Simulation summary

At the r2SCAN+rVV10 with HSE06 band edges level, the CaWO4 (112) [I4_1/a]/CaF2 (111) [Fm-3m] heterojunction shows a valence offset (film less substrate) of 0.83 eV and a conduction offset (film less substrate) of -3.08 eV. At the r2SCAN+rVV10 with HSE06 band edges level, the HfO2 (111) [Fm-3m]/WS2 (0001) [P6_3/mmc] heterojunction shows a valence offset (film less substrate) of -2.12 eV and a conduction offset (film less substrate) of 1.80 eV. According to r2SCAN+rVV10 with dielectric-dependent hybrid r2SCAN band edges, I-42d CuGaSe2(110) on P-4m2 AlGaAs2(100) [zincblende (110)] (remark: not checked against measurements) has a valence offset (film less substrate) of 0.02 eV and a conduction offset (film less substrate) of -0.51 eV. According to r2SCAN+rVV10 with HSE06 band edges, P-3m1 Hf2N2S(01-11) on Cmce Ba2PdF6(111) has a valence offset (film less substrate) of 2.64 eV and a conduction offset (film less substrate) of 0.36 eV.